Calculated properties

crystal	space group	case	method	remark	result
Ti7NiSi8	Cm	-0.8% biaxial strain in the (100) plane	MACE-MPA-0 (machine-learned potential)	-	energy relative to the unstrained cell 1.370 meV/atom; mean in-plane stress, positive in tension -1.899 GPa
Sn3GeSi8	Cm	-1% uniaxial strain along [010]	PET-OMAD-S (machine-learned potential)	-	energy relative to the unstrained cell 0.725 meV/atom; uniaxial stress, positive in tension -1.006 GPa
AgAl3	C2/m	+1.6% biaxial strain in the (001) plane, other dimensions held	EAM (force field)	-	energy relative to the unstrained cell 5.270 meV/atom; mean in-plane stress, positive in tension 2.939 GPa
α-Co	P63/mmc	+2% biaxial strain in the (0001) plane, other dimensions held	MEAM (force field)	-	energy relative to the unstrained cell 11.97 meV/atom; mean in-plane stress, positive in tension 8.246 GPa
CaMgRb2F6	Fm-3m	+1% uniaxial strain along [001], other dimensions held	PET-OMat-S (machine-learned potential)	-	energy relative to the unstrained cell 0.487 meV/atom; uniaxial stress, positive in tension 0.977 GPa
MgZn5O6	P-4m2	+0.75% uniaxial strain along [100]	PET-OMAD-S (machine-learned potential)	-	energy relative to the unstrained cell 0.227 meV/atom; uniaxial stress, positive in tension 0.828 GPa
HfZr3O8	P-4m2	-3% uniaxial strain along [001], other dimensions held	GGA-PBE	-	energy relative to the unstrained cell 9.640 meV/atom; uniaxial stress, positive in tension -9.283 GPa
BaCdAs2O7	P-1	-1.5% biaxial strain in the (001) plane	GGA-PBEsol	-	energy relative to the unstrained cell 2.888 meV/atom; mean in-plane stress, positive in tension -1.971 GPa
Sr3Ti2SnO9	P4/mmm	+3% biaxial strain in the (001) plane	rigid-ion Morse (force field)	-	energy relative to the unstrained cell 18.03 meV/atom; mean in-plane stress, positive in tension 7.278 GPa
NaLiTiCoO4	Cm	+4.5% shear strain between [001] and [010]	SevenNet-l3i5 (machine-learned potential)	-	energy relative to the unstrained cell 2.800 meV/atom; shear stress 2.047 GPa
YCr5Fe7	Imm2	+2% biaxial strain in the (001) plane, other dimensions held	GGA-PBEsol	doubtful	energy relative to the unstrained cell 12.81 meV/atom
Sr2SnTiO6	I4/m	-1.5% biaxial strain in the (100) plane	PET-MAD-S 1.6 (machine-learned potential)	-	energy relative to the unstrained cell 6.318 meV/atom; mean in-plane stress, positive in tension -5.486 GPa
WMoN2	Cc	+0.5% biaxial strain in the (010) plane	MACE-MPA-0 (machine-learned potential)	doubtful	energy relative to the unstrained cell 1.303 meV/atom; mean in-plane stress, positive in tension 4.181 GPa
ZrCl4	P2/c	-3% uniaxial strain along [100]	PBE+D3(BJ)	-	energy relative to the unstrained cell 1.276 meV/atom; uniaxial stress, positive in tension -0.400 GPa
Hf3ZrO8	Amm2	+1.6% biaxial strain in the (100) plane	GGA-PBEsol	-	energy relative to the unstrained cell 4.749 meV/atom; mean in-plane stress, positive in tension 4.447 GPa
TaAs	I41md	-1.5% biaxial strain in the (110) plane	r²SCAN	-	energy relative to the unstrained cell 10.98 meV/atom; mean in-plane stress, positive in tension -6.892 GPa
ZrTiO4	I-4m2	+1% biaxial strain in the (001) plane	rigid-ion Morse (force field)	-	energy relative to the unstrained cell 3.205 meV/atom; mean in-plane stress, positive in tension 3.941 GPa
thortveitite (Sc2Si2O7)	C2/m	-1% biaxial strain in the (001) plane	GGA-PBEsol	-	energy relative to the unstrained cell 1.879 meV/atom; mean in-plane stress, positive in tension -2.393 GPa
corundum V2O3	R-3c	+0.75% biaxial strain in the (0001) plane	SevenNet-0 (machine-learned potential)	doubtful: it relaxed to a cell whose proportions differ from the given one's by over 8%	energy relative to the unstrained cell 0.813 meV/atom; mean in-plane stress, positive in tension 1.618 GPa
SnGeSb2Te5	Cm	+2% biaxial strain in the (010) plane	DFT-LDA	doubtful	energy relative to the unstrained cell 6.212 meV/atom
YTi4Cu3O12	Im-3	+0.8% uniaxial strain along [111]	CHGNet 0.3.0 (machine-learned potential)	-	energy relative to the unstrained cell 0.325 meV/atom; uniaxial stress, positive in tension 1.290 GPa
Janus SnSSe	P3m1	+2.4% biaxial strain in the (0001) plane, other dimensions held	PBEsol+D3(BJ)	-	energy relative to the unstrained cell 11.71 meV/atom; mean in-plane stress, positive in tension 3.472 GPa
RuCo2NiSi8	R3m	+2.25% biaxial strain in the (0001) plane	GGA-PBE	doubtful	energy relative to the unstrained cell 11.37 meV/atom
InAlAsSb	Pmm2	-1% biaxial strain in the (001) plane	GGA-PBEsol	-	energy relative to the unstrained cell 1.387 meV/atom; mean in-plane stress, positive in tension -0.780 GPa
GeSi7	P-43m	-3.6% biaxial strain in the (001) plane	DFT-LDA	-	energy relative to the unstrained cell 29.11 meV/atom; mean in-plane stress, positive in tension -6.558 GPa
hexagonal LaCl3	P63/m	-1.6% biaxial strain in the (0001) plane	DFT-LDA	-	energy relative to the unstrained cell 2.024 meV/atom; mean in-plane stress, positive in tension -0.812 GPa
RuCo4Si10	I4/mmm	-2% biaxial strain in the (001) plane	PET-OMat-S (machine-learned potential)	-	energy relative to the unstrained cell 6.012 meV/atom; mean in-plane stress, positive in tension -3.189 GPa
WMoO6	Imma	+3.6% uniaxial strain along [001]	PET-OMAD-S (machine-learned potential)	-	energy relative to the unstrained cell 4.698 meV/atom; uniaxial stress, positive in tension 2.522 GPa
TaWMoRu	F-43m	+2% biaxial strain in the (001) plane	MACE-MPA-0 (machine-learned potential)	-	energy relative to the unstrained cell 15.45 meV/atom; mean in-plane stress, positive in tension 7.734 GPa
Ge7Si	C2/m	+1% biaxial strain in the (001) plane	GFN1-xTB (tight binding)	-	energy relative to the unstrained cell 1.968 meV/atom; mean in-plane stress, positive in tension 1.247 GPa
Sb2Te3	-	two-dimensional crystal, +1% biaxial strain in its plane	PET-OMat-S (machine-learned potential)	-	energy relative to the unstrained cell 1.323 meV/atom; mean in-plane stress, positive in tension 0.635 N/m
LiLaPbP2	Pmmm	-2.25% biaxial strain in the (001) plane	vdW-DF-cx	doubtful	energy relative to the unstrained cell 10.91 meV/atom